Computed values

## NiAl intermetallic (space group Pm-3m), W replacing Ni (W_Ni)
PBEsol + defect scattering theory results
remark: not checked against measurements
residual resistivity per atomic percent in the dilute limit: 14.7 μΩ cm per at.%

## La + Os system (two neutral atoms in free space), head-on impact, CM-frame energies, lowest electronic state obtained
scalar-relativistic r²SCAN results
remark: not checked against measurements
closest-approach distance at 1000 eV: 0.765 angstrom
closest-approach distance at 3000 eV: 0.566 angstrom

## m-ZrO2(-111) hydroxylated with 4.5 bridging OH nm⁻², pyridine adsorbed, 1.33 nm² surface unit cell
transition-state theory on HSE06-D3(BJ)//r²SCAN+rVV10 results
remark: not checked against measurements; includes a rearrangement of the surface
Arrhenius E_des for intact molecular desorption at 250 °C: 1.23 eV
log10 of the rate constant for non-dissociative desorption in s⁻¹ at 150 °C: 2.2
log10 of the rate constant for non-dissociative desorption in s⁻¹ at 250 °C: 5.1
log10 of the rate constant for non-dissociative desorption in s⁻¹ at 350 °C: 7.0
log10 of the rate constant for non-dissociative desorption in s⁻¹ at 450 °C: 8.3

## a-Ga-Zn-O (cation ratio Ga:Zn = 1:1), Ga atom (neighbours O at 1.81, 1.84, 1.88 and 1.90 Å; nearest metal Zn at 3.03 Å; 4.19 Å from the defect) at an O vacancy (charge +1; the missing O was bonded to 2 Ga and 1 Zn; nearest metals Ga at 1.6 Å, Ga at 1.8 Å, Zn at 2.5 Å, Ga at 3.0 Å and Zn at 3.3 Å)
LAK on r²SCAN geometries results
remark: a learned potential made the glass; this form is never the stable one in HSE06
s-projected atomic spin population (PAW sphere): 0.004 electrons
p component of the local spin magnetization in the PAW sphere: 0.006 electrons
atomic d spin population ρd within the PAW radius: 0.002 electrons

## amorphous HfO2 with 6.7 OH/nm², reaction [C2H3O2]* + Hf(OtBu)4 → OtBu* + [C2H3O2]Hf(OtBu)3* (Hf(OtBu)4 = tetrakis(tert-butoxo)hafnium) at a full inhibitor layer of acetic acid (bound by AcOH + OH* → C2H3O2* + H2O; 6.7 per nm²), 1.19 nm² surface unit cell
ωB97M-V//r²SCAN+rVV10 results
remark: not checked against measurements; from a constrained structure, not a true saddle; one patch of a glass that a learned potential made; other bonds change too
transition-state level, with the zero of energy at the separated reactants: 0.62 eV

## adlayer of cymene on Ru(10-11), 1.59 nm² cell, cymene: p-cymene
rev-vdW-DF2 results
remark: not checked against measurements
average adsorption energy per adsorbate at a coverage of 0.6 nm⁻² (negative if bound): -2.98 eV
average adsorption energy per adsorbate at a coverage of 1.3 nm⁻² (negative if bound): -2.75 eV
average adsorption energy per adsorbate at a coverage of 1.9 nm⁻² (negative if bound): -2.62 eV

## In-Ga-Zn oxide (amorphous, 5:1:6 metal atomic ratio), O atom (bonded to 1 In, 1 Ga and 2 Zn; 3.54 Å from the defect) at an O vacancy holding one H (charge +1; as H on metal; the missing O was bonded to 2 In and 2 Zn; nearest metals Zn at 2.0 Å, In at 2.2 Å, Zn at 2.2 Å, In at 2.3 Å and Ga at 3.7 Å)
r²SCAN results
remark: such values missed their lab check; a learned potential made the glass
¹⁷O quadrupolar coupling constant C_Q: 2.95 MHz
η (EFG): 0.56

## clean RuAl(110), C atom (in C4F3; bonded to F and 2 C, and to Ru of the surface) of reacted hexafluorobutadiene (split into 3 × F (on Al and Ru) and C4F3 (on Al and Ru)), adsorbed at a surface density of 1.00 × 10¹⁴ per cm²
r²SCAN ΔSCF on r²SCAN+rVV10 geometries results
remark: not checked against measurements; other products may be lower
core-level C 1s binding-energy shift (relative to C bonded to 2 C and F in gaseous C4F6, after adding the adsorbate-free surface's work function): -3.06 eV
initial-state part of the C 1s shift (relative to C bonded to 2 C and F in gaseous C4F6, after adding the adsorbate-free surface's work function): 0.42 eV
final-state (screening) part of the C 1s shift (relative to C bonded to 2 C and F in gaseous C4F6, after adding the adsorbate-free surface's work function): -3.48 eV

## a-InGaZnO4 at a low density of 5.24 g/cm³, Zn atom (with a share of the trapped electrons; neighbours O at 1.99, 2.03 and 2.12 Å; nearest metal Ga at 2.46 Å; 4.63 Å from the defect) at interstitial H (charge -1; as a hydroxyl; nearest metals In at 2.6 Å, In at 2.6 Å, Ga at 2.7 Å, Ga at 2.8 Å and In at 2.8 Å)
HSE06 on r²SCAN geometries results
remark: such values missed their lab check; a learned potential made the glass; metals trap two of the electrons, and in HSE06 such forms are almost never as stable as charge +1
⁶⁷Zn C_Q: 22.1 MHz
η (EFG): 0.33

## (111) rs-MgO/rs-BeO SL, 4 and 2 cation planes in turn, stress-free, space group Cm, pseudocubic axes a ≤ b ≤ c
DFT-LDA results
remark: not checked against measurements; the rock-salt cell is partly reconstructed; functionals give different space groups
a: 3.853 angstrom
b-axis length: 4.196 angstrom
c-axis lattice constant: 4.229 angstrom
unit-cell volume per formula unit (V/Z): 17.05 Å3
maximum deviation of the cell angles from 90°: 4.0 deg

## Ba5Sn3 intermetallic (space group I4/mcm), r2SCAN-optimized geometry
HSE06 + Boltzmann transport with a constant relaxation time results
remark: the same calculation in r2SCAN missed its lab check on Hall coefficients for a constant mean free path; its Fermi surface is small, so slight doping could change this greatly; so anisotropic that a polycrystal's value can lie far from the mean
normal Hall coefficient at 295 K (low field along a, negative for n-type conduction): -266 ×10⁻¹⁰ m³/C
weak-field ordinary Hall constant at 295 K for a c-axis field (positive if hole-like): 277 ×10⁻¹⁰ m³/C
directionally averaged low-field Hall coefficient R0 at T = 295 K: -84.7 ×10⁻¹⁰ m³/C

## corundum-type Ga2O3, C replacing Ga (C_Ga), off-centre C configuration, q = +1, n_def = 1 × 10^20 cm^-3, phonon–electron scattering omitted
PBEsol (partly with r²SCAN force constants) + T-matrix and Boltzmann transport results
remark: the same calculation in r2SCAN missed its lab check on dopants that give free carriers
mean phonon-defect scattering rate at 1.5 THz (mass perturbation only): 0.17 ns⁻¹
mean phonon-defect scattering rate at 2 THz (mass perturbation only): 0.54 ns⁻¹
mean phonon-defect scattering rate at 3 THz (mass perturbation only): 2.8 ns⁻¹
mean phonon-defect scattering rate at 4 THz (mass perturbation only): 13 ns⁻¹
mean phonon-defect scattering rate at 6 THz (mass perturbation only): 47 ns⁻¹
mean phonon-defect scattering rate at 8 THz (mass perturbation only): 50 ns⁻¹

## sapphire (Al2O3), O self-interstitial (O_i), most stable geometry for each charge state
DD-r²SCAN results
remark: not checked against measurements
trap level Et − Ev (0/+): 2.14 eV
dε(+1/0)/dP, referenced to the VBM: -14 meV/GPa
pressure dependence of the (+1/0) level depth below EC, d(EC − ET)/dP: 64 meV/GPa

## N dangling bond (backed by two Si) with O in place of the N near the interface of nitrided SiO2 on Si0.75Ge0.25(110) strained to Si, Si0.75Ge0.25 side of interface 2, d = 0.2 Å
r²SCAN results
remark: one site in one model; shallow levels aren't counted
charge state stable throughout the band gap of Si0.75Ge0.25: 0.00 e

## molybdenum silicide MoSi2 (space group I4/mmm), Pt replacing Mo (Pt_Mo)
r²SCAN results
Bader charge on Pt: -1.20 e
atomic magnetic moment of platinum: 0.0 Bohr magnetons
defect relaxation volume: 1.8 Å3
minimum Pt-Si distance: 2.65 angstrom
minimum Pt-Mo distance: 3.21 angstrom

## protolytic elimination of CH4 from AlH(CH3)2 + HI to form AlH(CH3)I in the gas phase
ωB97X-D3(BJ) results
molar activation entropy from infinitely separated reactants along the singlet reaction path at 1 bar and 298 K: -144.5 J/(mol K)
zero-point energy correction to the activation enthalpy from separated reactants (singlet pathway): 4.2 kJ mol⁻¹